Calculated properties

CaCuO2 [P4/mmm], +2% biaxial strain in the (100) plane | r2SCAN | lowest optical phonon at the zone centre (negative if imaginary): 103.3 cm⁻¹
BeO₄Zn₃ [I4̄2m] | DD-PBE0 | calculated band gap: 4.13 eV
CdHgMg₂S₃Se [Pm] | PBEsol | energy of formation: -0.89 eV per atom
LiNaSe [P4₂/mmc] | LDA | calculated band gap: 2.33 eV